## a-InGaZnO (In:Ga:Zn = 1:3:2), Ga atom (neighbours O at 1.84, 1.85, 1.87 and 1.88 Å; nearest metal In at 3.00 Å; 2.71 Å from the defect) at interstitial H (charge 0; as H on metal; nearest metals In at 2.2 Å, Ga at 2.7 Å, Ga at 2.9 Å, Zn at 3.0 Å and Zn at 3.0 Å)
LAK on r2SCAN geometries results
remark: a learned potential made the glass; the isotropic part lacks core polarization; this form is never the stable one in HSE06
isotropic ⁶⁹Ga hyperfine coupling: -22.6 MHz
principal ⁶⁹Ga hyperfine value (smallest in size): -21.8 MHz
principal ⁶⁹Ga hyperfine value (middle in size): -22.4 MHz
principal ⁶⁹Ga hyperfine value (largest in size): -23.6 MHz

## Sn-doped Cu(111)/bcc Ta(110) coincidence interface, substituting on the most open Cu site, one solute atom per 0.78 nm², matched at 14:10 surface cells, rotated by 10.2°, Ta strained by 3.1% and -2.7%
DFT-r2SCAN results
remark: not checked against measurements; an idealized interface, with no sites tried inside the Ta
segregation energy from a substitutional site in bulk Cu (negative if bound): -0.49 eV

## gaseous TaHCl3, name: trichlorohydridotantalum
binary-encounter-Bethe (BEB) theory on Hartree-Fock orbitals with an ωB97M-V threshold results
remark: not checked against measurements; Hartree-Fock's electronic state may differ from DFT's
total electron-impact ionization cross section at 8 eV: 0.0154 Å²
total electron-impact ionization cross section at 10 eV: 0.222 Å²
total electron-impact ionization cross section at 12 eV: 0.414 Å²
total electron-impact ionization cross section at 15 eV: 1.46 Å²
total electron-impact ionization cross section at 20 eV: 4.98 Å²
total electron-impact ionization cross section at 30 eV: 9.40 Å²

## aqueous GeH(GeH₃)₂-H + HF₂⁻ reaction (Ge–H scission in a cluster model of Ge), 6 further explicit waters, etchant at 1 mol/L, direct path with no adduct
LC-ωPBE-D3(BJ)/SMD//B3LYP-D4 results
remark: this method missed its lab check; the change with temperature is unreliable; ωB97M-V's barriers for Ge and SiGe are far above those from measured etch rates
log10 of the Eyring rate per bond in s⁻¹ (80 °C, 1 mol/L of etchant): -8.7

## aqueous cleavage of the Zn-O bond of Zn(OH)(H2O)2-OGa(OH)2(H2O) (a cluster model of an oxide of In, Ga, Zn or Sn, such as IGZO or ITO) by oxalic acid, 3 further explicit waters, etchant at 1 mol/L, a path on which the metal first binds the new group
PBE0-D3(BJ)/SMD//B3LYP-D4 results
remark: this method missed its lab check; in ωB97M-V/SMD it lies below a neighboring minimum, so is no barrier from that side; a structure keeps a stray imaginary mode; includes the metal's uptake of water; the metal may hold too few waters; forms with a further bridge, which can be much lower, were left out
Gibbs energy of the third transition state relative to the separated reactants (H transfer, 25 °C): -65.1 kJ/mol

## reaction Al(N(CH3)2)3* + TiCpCl3* → Al(N(CH3)2)3Cl* + TiCpCl2* on Al-terminated γ-TiAl(110)
r2SCAN+rVV10//rev-vdW-DF2 results
remark: the same calculation in rev-vdW-DF2 missed its lab check; the energy of spin polarization is rev-vdW-DF2's; close to its periodic image, so may depend on the cell's size; may be too high, as its change with spin is borrowed; the slab's lower magnetic state isn't used
activation barrier from the separately adsorbed reactants: 0.55 eV

## amorphous In-Zn oxide (In:Zn = 1:1), O atom (bonded to 4 In; 2.54 Å from the defect) at an O vacancy holding two H (charge 0; as two H on metals; the missing O was bonded to 4 In; nearest metals In at 2.1 Å, In at 2.1 Å, In at 2.3 Å, In at 2.5 Å and In at 3.5 Å)
DFT-r2SCAN results
remark: such values missed their lab check; a learned potential made the glass; includes a lasting rearrangement of the glass; the sign means little, as η is near 1
quadrupole coupling C_Q of ¹⁷O: 2.17 MHz
field-gradient asymmetry η: 0.92

## indium(III) arsenide (F-43m), twin lamella with a thickness of 3d (d = interplanar spacing) on (111), both faces together, repeated every 53 Å
TASK on r2SCAN geometries results
remark: not checked against measurements; a shift away from the gap comes only from the repetition
calculated band gap narrowing: -0.006 eV
valence band edge relative to the perfect crystal's: 0.006 eV
conduction band edge relative to the perfect crystal's: 0.012 eV

## near-interfacial V_O center in the Al₂O₃ (amorphous)/β-Ga₂O₃(-201) stack, 3.3 Å into the β-Ga2O3 from interface 1, total charge +1, reaction: H in the O vacancy → the vacancy + H on a nearby anion
DFT-HSE06 results
remark: one path at one site in one model; not checked against measurements
forward barrier: 2.42 eV

## substitutional N at the O site in a-InGaZnO with In:Ga:Zn = 3:1:1, charge +1, as N bonded to an O, with O bonded to In at 2.19 Å, and N bonded to In at 2.12 Å, In at 2.13 Å, In at 2.18 Å
DFT-r2SCAN results
remark: a learned potential made the glass
O-N bond length: 1.468 Å
highest harmonic wavenumber of the defect's atoms, with the host held: 846 cm-1
Bader charge of that O: -0.88 e
Bader charge of that N: -0.87 e

## methylated a-SiO₂ representing SiOCH, with surface densities of 2.8 nm⁻² for Si-CH₃ and 1.4 nm⁻² for OH, AsH3 adsorbed, 1.45 nm² cell
transition-state theory on ωB97M-V//r2SCAN+rVV10 results
remark: not checked against measurements; one patch of a glass that a learned potential made; the slab may have a lower form
Arrhenius activation energy of molecular desorption (250 °C): 0.28 eV
log10 of the rate constant of molecular desorption in s⁻¹ (150 °C): 11.0
log10 of the rate constant of molecular desorption in s⁻¹ (250 °C): 11.7
log10 of the rate constant of molecular desorption in s⁻¹ (350 °C): 12.1
log10 of the rate constant of molecular desorption in s⁻¹ (450 °C): 12.4

## W_Si in δ-Ni₂Si(100) (Ni termination, depth 3.5 Å), axes b < a < c
r2SCAN+rVV10 on rescaled rev-vdW-DF2 geometries results
remark: the same calculation in rev-vdW-DF2 missed its lab check on pure metals; the clean slab may be magnetic; metastable, as a structure with a displaced host atom lies lower
substitution energy (W taken from solid W, Si returned to solid Si): 2.96 eV